Within r2SCAN with half a core hole, an O atom (neighbours Ga at 1.84 Å (which has 4 O), Zn at 1.89 Å (4 O), Zn at 1.96 Å (4 O)) in reduced-density amorphous InGaZnO₄ (ρ = 5.53 g cm⁻³) (sample 1, generated by quenching, no defect introduced, smeared by 1 eV, energy axis anchored to the peak position measured for ZnO) (remark: not checked against measurements; a learned potential made the glass) is found to have a peak cross-section of the O K-edge absorption (1st of 2 peaks) of 1.16 Mb and a peak cross-section of the O K-edge absorption (2nd of 2 peaks) of 0.90 Mb.